formula, space group, method, remark, energy of mixing from TiVN and TiTaN in the P4/nmm structure [meV/atom]
Ti4Ta3VN4 (titanium tantalum vanadium nitride), "I4mm, No. 107", PBEsol, doubtful: the cell and its end members may not have kept one structure, 49.20